We ran DFT (PBEsol) on orthorhombic RuSrS3 (Pnma) and found that its density of states within about 0.4 eV of the Fermi level is 0.900 states/eV per atom, its spin polarisation near the Fermi level is -2.18 % and its largest spin moment on one atom is 0.347 μB.

When trigonal Sn3TaSSe7 (P3m1) is calculated with rVV10, the density of states within about 0.4 eV of the Fermi level is 0.262 states/eV per atom, the shear modulus (Hill average) is 19.40 GPa, the Young's modulus (Hill average) is 49.43 GPa, the elastic constant C11 is 102.2 GPa, the elastic constant C12 is 31.13 GPa and the elastic constant C13 is 16.54 GPa.

We ran BEEF-vdW on orthorhombic Ni6Mn5Si (Immm) and found that its density of states within about 0.4 eV of the Fermi level is 0.710 states/eV per atom, its spin polarisation near the Fermi level is -34.66 % and its largest spin moment on one atom is 3.591 μB.

When TiPdGe (Pnma) (-1% biaxial strain in the (100) plane) is calculated with vdW-DF3-opt1, the density of states within about 0.4 eV of the Fermi level is 0.466 states/eV per atom.

When orthorhombic Ni2NbTaSi2 (Pmn21) (pressurized to 8 GPa) is calculated with hybrid DFT (HSE06), the density of states within about 0.4 eV of the Fermi level is 0.385 states/eV per atom.

When Fe3PtPdNi7 (Fmmm) (Fmmm order with 80% unlike pairs) is calculated with DFT (r2SCAN), the density of states within about 0.4 eV of the Fermi level is 0.631 states/eV per atom, the spin polarisation near the Fermi level is -57.01 %, the largest spin moment on one atom is 3.344 μB and the energy relative to the Pmm2 order is -1.830 meV/atom.

We ran optB86b-vdW on FeCoPd4Ni10 (C2/m) (+1% uniaxial strain along [010]) and found that its density of states within about 0.4 eV of the Fermi level is 1.306 states/eV per atom, its spin polarisation near the Fermi level is -50.64 % and its largest spin moment on one atom is 2.686 μB.

We ran DFT (PBEsol) on orthorhombic Ag2Mg2SrBa (Cmmm) and found that its density of states within about 0.4 eV of the Fermi level is 0.695 states/eV per atom and its energy relative to the Fmm2 order is 0.992 meV/atom.

We ran DFT (PBEsol) on rhombohedral AgCr6Se8 (R-3) and found that its density of states within about 0.4 eV of the Fermi level is 0.679 states/eV per atom.

When monoclinic Zn6AuCuIr4 (C2/m) (chemically ordered, C2/m) is calculated with vdW-DF2 (remark: doubtful), the density of states within about 0.4 eV of the Fermi level is 0.250 states/eV per atom.

We ran hybrid DFT (HSE06) on hexagonal Cr3ZrHf2N6 (P-62m) (remark: doubtful: the average over energy may be far from the value at the Fermi level itself, and can even change the other way) and found that its density of states within about 0.4 eV of the Fermi level is 0.293 states/eV per atom.

When orthorhombic Co4Ta3Ge4 (Immm) is calculated with DFT (PBEsol), the density of states within about 0.4 eV of the Fermi level is 0.592 states/eV per atom.

When hexagonal Sc3As2Se (P63/mmc) is calculated with hybrid DFT (HSE06), the density of states within about 0.4 eV of the Fermi level is 0.247 states/eV per atom.

When hexagonal Co3U2Si (P63/mmc) (biaxially strained by +3.6% in the (0001) plane) is calculated with hybrid DFT (HSE06), the density of states within about 0.4 eV of the Fermi level is 0.499 states/eV per atom, the spin polarisation near the Fermi level is 7.07 % and the largest spin moment on one atom is 1.173 μB.

When orthorhombic ScLa2Te (Cmme) (with the lattice vectors of La2BiTe) is calculated with DFT (r2SCAN), the density of states within about 0.4 eV of the Fermi level is 1.399 states/eV per atom.

When BaPtBiO6 (P312) is calculated with TM (remark: doubtful: the average over energy may be far from the value at the Fermi level itself, and can even change the other way), the density of states within about 0.4 eV of the Fermi level is 0.623 states/eV per atom.